Computed values

| Compound | Symmetry | Theory | Remark | Result |
|---|---|---|---|---|
| Co2ZnGa2 | P4/mbm | r2SCAN | - | magnetization 0.32 T; spin polarisation at the Fermi level -4 % |
| skutterudite Sn3Ir2Te3 | - | r2SCAN+SOC | - | r2SCAN Eg w/ SOC 0.79 eV |
| KSn3As3 | Pnma | r2SCAN+rVV10 shifted to the HSE06 gap | - | calculated E_onset − Eg 0.33 eV; direct absorption edge (α = 10 μm⁻¹) 1.85 eV; absorption coefficient at 589 nm from direct transitions 22 per μm; maximum theoretical PV efficiency for a 0.5-micrometer-thick absorber (direct absorption only) 21.7 % |
| Ba2MnTaO6 | I4/mmm | r2SCAN+U | - | E_f -3.08 eV/atom |
| Sc4GaO | Cmcm | r2SCAN | - | mean net atomic charge of Sc from Bader analysis 0.98 e; mean net atomic charge of Ga from Bader analysis -2.33 e; mean net atomic charge of O from Bader analysis -1.59 e |
| Li2LaGdF8 | I-4 | r2SCAN | - | energy offset to the valence-band maximum of the other spin channel 0.27 eV |
| Sc3BiPO | P21/m | r2SCAN | - | Bader volume averaged over Sc sites 12.1 Å^3; Bader volume averaged over Bi sites 46.4 Å^3; Bader volume averaged over P sites 32.6 Å^3; Bader volume averaged over O sites 12.6 Å^3 |
| LiScZrS4 | Imma | HSE06 | - | calculated minimum direct energy gap 1.95 eV; calculated band gap in the presence of spin-orbit coupling 1.91 eV |
| BiGaTeO6 | P312 | r2SCAN shifted to the HSE06 gap+SOC | - | ordinary-ray index of refraction at a wavelength of 589 nm 2.23; refractive index along the c axis at 589 nm 2.26 |
| Li8TaO6 | P-1 | r2SCAN | - | stiffness coefficient c45 3.3 GPa; stiffness coefficient c46 -17.3 GPa; stiffness coefficient c56 2.0 GPa |
| Mg4Pd5Ga | P4/mmm | r2SCAN | - | ħω_p (intraband, unscreened) 6.66 eV; lowest-energy plasmon 12.53 eV; plasmonic FOM (−Re ε/Im ε) at 633 nm 1.2; αs (opaque sample) 26 %; visible light transmittance of a 10 nm film 45 %; energy width ΔE of the hyperbolic window 0.00 eV |
| RbNb3VCl11 | Pnma | r2SCAN+U | - | nearest-neighbour bond length d(Nb–Cl) 2.44 Å; nearest-neighbour bond length d(V–Cl) 2.47 Å; nearest-neighbour bond length d(Rb–Cl) 3.45 Å |
| NaAgCaF4 | Imma | r2SCAN | - | E_hull 87 meV/atom; cohesive energy per atom 4.27 eV/atom; crystallographic density Dx 3.70 g cm⁻³ |
| Nb2W3 | I4/mmm | r2SCAN | - | DOS(EF) (with SOC) 0.45 per eV per atom; E_coh (SOC) 7.14 eV/atom |
| CaAg3In2 | P63/mmc | r2SCAN | - | mean net atomic charge of Ca from Bader analysis 1.40 e; mean net atomic charge of Ag from Bader analysis -0.55 e; mean net atomic charge of In from Bader analysis 0.12 e |
| C17H14O6S | P-1 | r2SCAN+rVV10 | - | mean net atomic charge of C from Bader analysis 0.19 e; mean net atomic charge of H from Bader analysis 0.08 e; mean net atomic charge of O from Bader analysis -1.25 e; mean net atomic charge of S from Bader analysis 3.19 e |
| Sr3Fe2OsO9 | P-3m1 | HSE06 | - | largest sphere-integrated Fe moment magnitude 3.89 μ_B; largest sphere-integrated Os moment magnitude 0.86 μ_B |
| Ca5InSi2 | I4/mcm | r2SCAN | - | elastic shear modulus 26.2 GPa; modulus of elasticity 64.0 GPa; ν 0.22; crystallographic density Dx 2.66 g cm⁻³; bulk modulus 37.7 GPa; universal anisotropy index A^U 0.33 |
| ScPd2In3 | Pmc21 | r2SCAN | metallic, and in good metals electrons carry most of the heat | K/G 3.37; longitudinal wave velocity 4.04 km s⁻¹; transverse sound velocity 1.86 km s⁻¹; average speed of sound 2.10 km s⁻¹; Debye temp. 230 K; theoretical minimum κL 0.59 W m⁻¹ K⁻¹ |
| Mn2NiRh9 | P4/mmm | r2SCAN | - | Mn 3d orbital occupancy per atom 5.5; centre of gravity of the occupied Mn 3d states with respect to the Fermi energy -2.80 eV; Ni 3d orbital occupancy per atom 8.7; centre of gravity of the occupied Ni 3d states with respect to the Fermi energy -2.30 eV; Rh 4d orbital occupancy per atom 8.2; centre of gravity of the occupied Rh 4d states with respect to the Fermi energy -2.87 eV |
| Li3V5O8 | C2/m | r2SCAN+U | - | E_f -2.40 eV/atom |
| Cs2Ni3RhF12 | R-3m | r2SCAN+U | - | E_f -2.37 eV/atom |
| Ta2NiTeSe4 | Cmcm | HSE06 | - | calculated VBM–CBM gap 0.00 eV |
| MnAlPa2O8 | C2/m | r2SCAN | - | critical temperature for antiferromagnetic order 6.8 K; mean-field critical temperature 13 K; Curie–Weiss θ -14 K; energy span of the magnon dispersion 1.8 meV; highest magnon speed 0.89 km s⁻¹; smallest spin wave velocity 0.26 km s⁻¹ |
| NpBr4F | I4/m | r2SCAN+rVV10 | - | E_hull 63 meV/atom; cohesive energy per atom 3.72 eV/atom; crystallographic density Dx 5.05 g cm⁻³; heat of formation with spin-orbit effects included -1.786 eV/atom |
| AlTaO4 | P21/c | r2SCAN | - | stiffness coefficient c11 375 GPa; stiffness coefficient c12 175 GPa; stiffness coefficient c13 149 GPa; stiffness coefficient c22 325 GPa; stiffness coefficient c23 178 GPa; stiffness coefficient c33 438 GPa |
| Fr2S3 | Cmc21 | r2SCAN+rVV10 | - | E_f -0.96 eV/atom |
| Y7Ga3N2 | Cmmm | r2SCAN | - | Bader volume averaged over Y sites 17.3 Å^3; Bader volume averaged over Ga sites 37.2 Å^3; Bader volume averaged over N sites 15.0 Å^3 |
| Mg6RhBi2 | Immm | r2SCAN+rVV10 | - | unscreened plasma frequency 3.00 eV; RMS Fermi velocity 5.52 ×10⁵ m/s; ρ·λ 32.8 ×10⁻¹⁶ Ω m²; minimum plasma energy ħω_p 2.74 eV; highest plasma frequency ωp in any direction 3.16 eV; product of bulk resistivity and mean free path (ρ0λ) along the optimal axis 28.7 ×10⁻¹⁶ Ω m² |
| CmWN3 | Ama2 | r2SCAN | - | ⟨q_Bader⟩(Cm) 2.03 e; mean net atomic charge of W from Bader analysis 2.52 e; mean net atomic charge of N from Bader analysis -1.52 e |
| Na3HfF8 | Cmcm | r2SCAN | - | E_coh (SOC) 4.56 eV/atom |
| Na2CdBr4 | Cmmm | r2SCAN+rVV10 | - | stiffness coefficient c11 26.6 GPa; stiffness coefficient c12 8.5 GPa; stiffness coefficient c13 13.3 GPa; stiffness coefficient c22 35.5 GPa; stiffness coefficient c23 9.4 GPa; stiffness coefficient c33 43.5 GPa |